DFT results

trigonal InCdTiCl6 (space group P312, No. 149), (11-20) slab, 9.9-Å-thick slab by PBEsol => calculated band gap E_g 0.15 eV
orthorhombic Sn2Si3C4Ge (space group Imm2, No. 44) by HSE06 => calculated band gap E_g 0.00 eV
VWFe2, film, in (110) orientation,, approximately 8 Å thick by HSE06 => calculated band gap E_g 0.00 eV
cubic Ba2ZnSeO6 (space group Fm-3m, No. 225) by HSE06 => calculated band gap E_g 1.42 eV
rhombohedral Ga3Al2PSb4 (space group R3m, No. 160), (11-20) slab, 6.4-Å-thick slab by HSE06 => calculated band gap E_g 0.63 eV
monoclinic Cd2Hg3S2Te3 (space group Cm, No. 8) by HSE06 => calculated band gap E_g 0.00 eV
TiCu2 (space group P6/mmm), (10-10) surface, 10.9 Å film by optB86b-vdW => calculated band gap E_g 0.00 eV
orthorhombic MoWCrPdN (space group Pmmm, No. 47) by OFR2 => calculated band gap E_g 0.00 eV